Calculated properties

Calculations on tetragonal LiCu2BiS4 in I-42m with HSE06 yield an elastic-constant Debye temperature TD of 260.4 K.

Calculations on Cu8PdPt in P4/m (on the lattice of Ir8PdPt) with r2SCAN+SOC yield an average DOS within approximately ±0.2 eV of the Fermi level of 0.403 states/eV per atom.

Calculations on MgTiTeO6 in P312 with PBEsol+SOC yield a calculated minimum direct energy gap of 2.356 eV.

With rev-vdW-DF2, we obtain for orthorhombic In2B2AsSb3 in Pmm2 (remark: doubtful: it includes the strain energy of another functional's geometry) a formation energy from the elements of 0.38 eV per atom.